Calculated properties

[rev-vdW-DF2] ruthenium substituting for tungsten next to one hydrogen adatom in free-standing monolayer 2H-WS2 (remark: a lower bound, as the guest's own compounds aren't counted; not checked against measurements): neutral formation energy E_form (W-rich, hcp Ru reference for Ru, gas-phase H2 reference for H) = 3.12 eV, neutral formation energy E_form (S-rich, hcp Ru reference for Ru, gas-phase H2 reference for H) = 0.63 eV
[DFT-HSE06] Nb_W+O_Se complex, two substituents on neighbouring sites, in isolated free-standing monolayer 2H-WSe2 (remark: a lower bound, as the guest's own compounds aren't counted; not checked against measurements): E_form (neutral, W-rich, Nb ref. bcc Nb, O ref. O2 gas) = -3.46 eV, E_form (neutral, Se-rich, Nb ref. bcc Nb, O ref. O2 gas) = -4.44 eV